| crystal | space group | system | functional | result |
|---|---|---|---|---|
| Ti2CoCu | P4mm | Sc_Ti center (next to 2 Co, 4 Cu and 8 Ti), 1 in 16 | r²SCAN | a 3.072 Å; unit cell dimension c 5.945 Å; average bond length at the dopant site (14 nearest neighbors) 2.904 Å; atomic volume change ΔΩ/Ω0 1.377 % |
| A15 Nb3Ir | - | Co_Nb center, 1 in 24 | r²SCAN | a 5.125 Å; average bond length at the dopant site (14 nearest neighbors) 2.945 Å; atomic volume change ΔΩ/Ω0 -1.446 % |
| WB2 | R-3m | Ti substituting for W, 25% Ti | r²SCAN | a 3.004 Å; unit cell dimension c 21.05 Å; average bond length at the dopant site (10 nearest neighbors) 2.350 Å; atomic volume change ΔΩ/Ω0 0.128 % |
| Ag2CdGeSe3Te | Cm | - | HSE06 | a 8.586 Å; unit-cell parameter b 8.428 Å; unit cell dimension c 7.494 Å; D_calc 5.670 g/cc; mean NN distance 2.516 Å; conventional unit cell angle β 124.2 ° |
| Li2BaCaP2 | P-3m1 | Cs substituting for Ba, 1 in 4 | r²SCAN | a 4.439 Å; unit cell dimension c 7.950 Å; average bond length at the dopant site (14 nearest neighbors) 3.649 Å; atomic volume change ΔΩ/Ω0 2.397 % |
| MnPt4PdAs | P4/mmm | Re substituting for Mn, 1 in 4 | GGA-PBEsol | a 3.932 Å; unit cell dimension c 7.003 Å; average bond length at the dopant site (12 nearest neighbors) 2.736 Å; atomic volume change ΔΩ/Ω0 0.543 % |
| Mg5Au3 | I4/mcm | Zn_Au center (next to 10 Mg), 8.33% Zn | r²SCAN | a 10.57 Å; unit cell dimension c 5.381 Å; average bond length at the dopant site (10 nearest neighbors) 2.955 Å; atomic volume change ΔΩ/Ω0 0.277 % |
| ScGa3Al3N7 | Cm | Cd_Al center (site 2 of 3), 1 in 9 | r²SCAN | a 10.59 Å; unit-cell parameter b 3.206 Å; unit cell dimension c 9.610 Å; average bond length at the dopant site (4 nearest neighbors) 2.195 Å; atomic volume change ΔΩ/Ω0 2.174 % |
| BaPdO3 | P6_3mc | - | HSE06 | a 5.736 Å; unit cell dimension c 5.309 Å; D_calc 6.406 g/cc; mean NN distance 2.138 Å; shortest interatomic distance 1.986 Å |
| ordered CdS0.75Se0.25 | R3m | Hg_Cd center (site 1 of 8), 1 in 24 | HSE06 | a 4.206 Å; unit cell dimension c 82.53 Å; average bond length at the dopant site (4 nearest neighbors) 2.575 Å; atomic volume change ΔΩ/Ω0 0.076 % |
| Tl5Se2I | I4/mcm | - | r²SCAN | a 8.763 Å; unit cell dimension c 13.88 Å |
| half-Heusler TiPtGe | - | Te_Ge center, 25% Te | r²SCAN | a 6.044 Å; average bond length at the dopant site (4 nearest neighbors) 2.718 Å; atomic volume change ΔΩ/Ω0 4.805 % |